r²SCAN predicts that neutral antisite platinum on the iron sublattice (PtFe) in HfFe4Pt (space group F-43m) (24-site supercell) has a DOS near E_F (about ±0.4 eV) of 0.650 states/eV per atom, a spin polarization near E_F of -48.94 %, a total magnetic moment per cell of 36.66 Bohr magnetons and a maximum spin magnetic moment on a single atom of 2.695 Bohr magnetons.
r²SCAN gives TaMnIr2 (space group P4/mmm) a DOS near E_F (about ±0.4 eV) of 0.689 states/eV per atom, a spin polarization near E_F of -23.91 % and a maximum spin magnetic moment on a single atom of 2.823 Bohr magnetons.